Simulation summary

[r2SCAN+rVV10//rev-vdW-DF2] reaction Hacac* → acac* + H* on Co/Si-terminated CoSi(100), Hacac: acetylacetone (enol), acac: acetylacetonate (remark: not checked against measurements; the slab's lower magnetic state isn't used): ΔE of reaction with adsorbates at infinite separation = -0.40 eV
[r2SCAN+rVV10] (0001) surface of ruthenium carrying 1.0 O per nm² on the terrace, etch step *RuO + *O → RuO2(g) (the Ru is an adatom, and takes O from the terrace), lateral cell area of 1.01 nm² (remark: not checked against measurements; a structure isn't fully relaxed; its electronic state is in doubt; the open-shell product is less sure): ΔE_rxn including desorption of the products = 5.73 eV, product desorption energy = 5.27 eV, negative of the adsorption energy of the gaseous product in its most stable adsorbed form found = 5.45 eV